Ir₂BiSbSe₂ (P2₁) by PET-MAD-S 1.6 (machine-learned potential) → G_H 74.29 GPa, VRH Young's modulus 184.9 GPa, highest zone-center phonon frequency of the computed cell 222.1 cm-1, energy of mixing ΔE_mix (reference states: IrBiSe and IrSbSe, both in space group P213) 1.774 meV/atom, VRH Poisson's ratio 0.244, longitudinal wave speed c_L in a polycrystal 4.353 km s⁻¹
TaAu (P4/mmm), (101)-oriented surface, 11.8 Å thick film by DFT-LDA (remark: doubtful: it includes the strain energy of another functional's geometry) → surface energy γ 2.04 J m-2
MgAu₂Ga (P6₃/mmc), (101̄0)-oriented surface, 11.4 Å thick film by HSE06 hybrid DFT (remark: doubtful: it includes the strain energy of another functional's geometry) → surface energy γ 1.29 J m-2
HfCoAl₂, film, in (001) orientation,, slab thickness of about 13 Å, indexed in the ordered cell, Al atoms nearest the surface replaced with Ga by DFT (PBEsol) → work function φ 4.30 eV
In₂AlAs₂Sb (P1) by HSE06 hybrid DFT → calculated largest E_g near the Fermi energy 0.661 eV, calculated energy of the lowest unoccupied state relative to the highest occupied state 0.661 eV
La2Pd2Sn (P4/mbm), (101) surface, 12.2 Å film by DFT (PBEsol) → surface energy γ 1.16 J m-2
Ti4Ni3PtGe4 (P-43m) by DFT (PBEsol) → longitudinal wave speed c_L in a polycrystal 5.923 km s⁻¹, polycrystalline transverse sound velocity 3.258 km s⁻¹, Θ_D (elastic) 435.5 K
ordered Cd₀.₅Zn₀.₅Te (P4̄m2) by HSE06 hybrid DFT → calculated largest E_g near the Fermi energy 1.736 eV, calculated energy of the lowest unoccupied state relative to the highest occupied state 1.736 eV